Computed values

(110)-oriented Li2RhGa surface (F-43m, no. 216), 4.2 Å thin film | DFT (PBEsol) | surface energy σ 1.01 J/m2
(100)-oriented Al2Cu surface (C2/m, no. 12), 13.4 Å thin film | DFT (PBE) | electron work function 4.24 eV
WGeSi (I4mm) | DFT (PBEsol) | ΔEf -0.21 eV atom⁻¹
Nb, thin film exposing the (110) face, thickness ≈ 9 Å, Ta substituted for the outermost Nb | DFT (PBE) | average distance from each atom to its closest neighbor 2.782 Å | distance between the outermost atomic planes 6.841 Å | nearest-neighbour separation between a substitutional atom and the host film 2.782 Å
β-Sn3N4, substitutional O on the N site (O_N) (site 2 of 2), substitution level 1/16 | MACE-MPA-0 (machine-learned potential) | energy of substitution -2.55 eV
MoTe2, 2D slab | DFT (PBEsol) | electron affinity 3.74 eV
Al4PAs2Sb (P-42m, no. 111) | DFT (r2SCAN) | C33 111.9 GPa | C44 54.58 GPa | Γ-point frequency of the computational cell's topmost phonon branch 399.4 cm⁻¹ | ν_VRH 0.255 | empirically predicted hardness HV 6.417 GPa | aggregate compressional wave velocity VP 6.007 km/s
CuAu-I ordered InGaAs2 (P-4m2), neutral Li interstitial, 32-atom cell, from the pure elements | DFT-LDA (remark: doubtful: it includes the strain energy of another functional's geometry) | formation energy E_f -0.59 eV